{"compound": "Hf2Zr3Se7Te3", "space_group": "Cm", "system": "sheet, 1 layer", "method": "HSE06+D3(BJ)", "remark": "doubtful: it includes the strain energy of another functional's geometry", "formation energy [eV per atom]": -1.20}